DFT results

At the r²SCAN level, Ti2NbIr intermetallic in P42/mmc, no. 131 shows an electrons per atom (filled shells, Ti 3d) of 2.9, a band centre from the Fermi level (filled shells, Ti 3d) of -1.50 eV, an electrons per atom (filled shells, Nb 4d) of 4.4, a band centre from the Fermi level (filled shells, Nb 4d) of -2.19 eV, an electrons per atom (filled shells, Ir 5d) of 7.9 and a band centre from the Fermi level (filled shells, Ir 5d) of -3.24 eV.

At the r²SCAN level, HfFe3Ge2 (hafnium iron germanide) in P63/mmc, no. 194 shows an electrons per atom (filled shells, Hf 5d) of 3.2, a band centre from the Fermi level (filled shells, Hf 5d) of -2.61 eV, an electrons per atom (filled shells, Fe 3d) of 6.8, a band centre from the Fermi level (filled shells, Fe 3d) of -2.63 eV, an electrons per atom (filled shells, Ge 4s) of 1.4 and a band centre from the Fermi level (filled shells, Ge 4s) of -9.79 eV.

According to r2SCAN+U+rVV10, Mn(H2PO4)2·2H2O in P21/c has an electrons per atom (filled shells, O 2p) of 5.0 and a band centre from the valence band top (filled shells, O 2p) of -4.50 eV.

At the r²SCAN level, La2Pt5Cu5 intermetallic in Pmmm, no. 47 shows an electrons per atom (filled shells, La 5d) of 2.1, a band centre from the Fermi level (filled shells, La 5d) of -3.43 eV, an electrons per atom (filled shells, La 4f) of 0.2, a band centre from the Fermi level (filled shells, La 4f) of -2.49 eV, an electrons per atom (filled shells, Pt 5d) of 9.1 and a band centre from the Fermi level (filled shells, Pt 5d) of -3.38 eV.

According to r²SCAN, Hf2Rh5Al intermetallic in Pbam, no. 55 has an electrons per atom (filled shells, Hf 5d) of 2.8, a band centre from the Fermi level (filled shells, Hf 5d) of -3.11 eV, an electrons per atom (filled shells, Rh 4d) of 8.3, a band centre from the Fermi level (filled shells, Rh 4d) of -2.64 eV, an electrons per atom (filled shells, Al 3p) of 2.2 and a band centre from the Fermi level (filled shells, Al 3p) of -3.33 eV.

According to r²SCAN, ZrCrAs2 (zirconium chromium arsenide) in P-3m1, no. 164 has an electrons per atom (filled shells, As 4p) of 3.8 and a band centre from the Fermi level (filled shells, As 4p) of -3.33 eV.

At the r²SCAN level, La2RhPd intermetallic in P21/m, no. 11 shows an electrons per atom (filled shells, La 5d) of 2.1, a band centre from the Fermi level (filled shells, La 5d) of -2.26 eV, an electrons per atom (filled shells, La 4f) of 0.2, a band centre from the Fermi level (filled shells, La 4f) of -2.10 eV, an electrons per atom (filled shells, Rh 4d) of 8.4 and a band centre from the Fermi level (filled shells, Rh 4d) of -2.31 eV.

At the r2SCAN+rVV10 level, BaZn3Sb3 (barium zinc antimonide) in P63/m, no. 176 shows an electrons per atom (filled shells, Ba 5p) of 6.0, a band centre from the Fermi level (filled shells, Ba 5p) of -13.59 eV, an electrons per atom (filled shells, Zn 3d) of 10, a band centre from the Fermi level (filled shells, Zn 3d) of -7.22 eV, an electrons per atom (filled shells, Sb 5s) of 1.8 and a band centre from the Fermi level (filled shells, Sb 5s) of -9.08 eV.

According to r²SCAN, Np2Mo3Si4 (neptunium molybdenum silicide) in P21/c, no. 14 has an electrons per atom (filled shells, Si 3p) of 2.6 and a band centre from the Fermi level (filled shells, Si 3p) of -3.43 eV.

At the r²SCAN level, Ca2NiPt3Ga4 intermetallic in P-4m2, no. 115 shows an electrons per atom (filled shells, Ni 3d) of 8.9, a band centre from the Fermi level (filled shells, Ni 3d) of -1.85 eV, an electrons per atom (filled shells, Pt 5d) of 9.1, a band centre from the Fermi level (filled shells, Pt 5d) of -3.78 eV, an electrons per atom (filled shells, Ga 4s) of 1.3 and a band centre from the Fermi level (filled shells, Ga 4s) of -6.87 eV.

According to r²SCAN, Pd3CuAu12 intermetallic in P4/mmm, no. 123 has an electrons per atom (filled shells, Pd 4d) of 9.5, a band centre from the Fermi level (filled shells, Pd 4d) of -2.05 eV, an electrons per atom (filled shells, Cu 3d) of 9.8, a band centre from the Fermi level (filled shells, Cu 3d) of -2.24 eV, an electrons per atom (filled shells, Au 5d) of 9.8 and a band centre from the Fermi level (filled shells, Au 5d) of -4.22 eV.

At the r²SCAN level, Mn2CoSi (manganese cobalt silicide) in I4/mmm, no. 139 shows an electrons per atom (filled shells, Mn 3d) of 5.8, a band centre from the Fermi level (filled shells, Mn 3d) of -2.79 eV, an electrons per atom (filled shells, Co 3d) of 7.9, a band centre from the Fermi level (filled shells, Co 3d) of -2.73 eV, an electrons per atom (filled shells, Si 3p) of 3.2 and a band centre from the Fermi level (filled shells, Si 3p) of -4.85 eV.